First-principles data

Crystal & Symmetry & Theory & Ratio of bulk modulus to shear modulus & Longitudinal acoustic velocity [km/s] & Shear-wave speed c$_s$ [km/s] & Average elastic wave velocity v$_m$ [km/s] & T$_D$ [K] & Minimum lattice thermal conductivity [W/(m·K)] \\
\hline
strontium nickel vanadium oxide (SrNi$_2$V$_2$O$_8$) & I4$_1$cd, no. 110 & r2SCAN+U & 1.93 & 6.00 & 3.32 & 3.70 & 483 & 1.4 \\